With RPBE ΔSCF on r2SCAN+rVV10 geometries, we obtain for a surface Ta atom (bonded to H and 10 Ta; level with the adsorbate-free surface's top heavy atom) beside reacted Ru(EtCp)2 (split into C14H17Ru (on Ta) and H (on Ta)) on Ta(110) (clean surface) (coverage 0.81 per nm²) (remark: its lab check passed, but had no case like this; other products may be lower) a Ta 4f7/2 binding energy (referenced to the Fermi level, calibrated to one measured line) of 21.97 eV and a Ta 4f7/2 BE shift from the substrate signal of 0.40 eV.

With PBEsol ΔSCF on r2SCAN+rVV10 geometries, we obtain for a surface Ta atom (bonded to 5 N, and to Cl of the adsorbate; 0.6 Å below the adsorbate-free surface's top heavy atom; one of 3 alike) beside intact adsorbed SiCl4 on bare, distorted (100) surface of cubic TaN (coverage 0.65 per nm²) (remark: its lab check passed, but had no case like this; the thin slab distorts; the surface is metastable, as it has a lower form; partly dissociated, with a bond stretched by over 18%; the slab is probably too thin, so it may be 0.4 eV off; its calibration, in a metal, may not carry over; at best metastable, as a reacted form is lower) a Ta 4f7/2 binding energy (referenced to the Fermi level, calibrated to one measured line) of 23.73 eV.